## Mg<sub>7</sub>In<sub>4</sub>Sn [P-3m1, no. 164], neutral Mg antisite on the In site (Mg<sub>In</sub>) (site 1 of 2), 48-atom cell
r2SCAN+D3(BJ) results
density of states within about 0.4 eV of the Fermi level: 0.317 states/eV per atom

## Ir [I4/mmm], Sc substituting for Ir, 1 in 36
rev-vdW-DF2 results
density of states within about 0.4 eV of the Fermi level: 0.926 states/eV per atom

## TiV<sub>2</sub>WSi<sub>8</sub> [P2, no. 3]
r2SCAN+SOC results
density of states within about 0.4 eV of the Fermi level: 0.367 states/eV per atom

## La<sub>2</sub>Ni<sub>3</sub>IrGe<sub>4</sub> [Cmm2, no. 35], As substituting for Ge (As<sub>Ge</sub>) (next to 2 Ir and 2 Ni), 1 in 12
DFT-PBEsol results
density of states within about 0.4 eV of the Fermi level: 0.666 states/eV per atom

## WPt4 [C2/m], Zn substituting for Pt, 1 in 24
hybrid DFT (HSE06) results
density of states within about 0.4 eV of the Fermi level: 0.500 states/eV per atom

## Zr6MnSn2 [P-62m]
optPBE-vdW results
density of states within about 0.4 eV of the Fermi level: 1.083 states/eV per atom

## Al4Zr2C5 [R-3m], Bi substituting for Al (site 1 of 2), 1 in 12
hybrid DFT (HSE06) results
density of states within about 0.4 eV of the Fermi level: 0.063 states/eV per atom

## YNbSe<sub>4</sub> [C2/c, no. 15]
DFT-PBEsol results
density of states within about 0.4 eV of the Fermi level: 0.183 states/eV per atom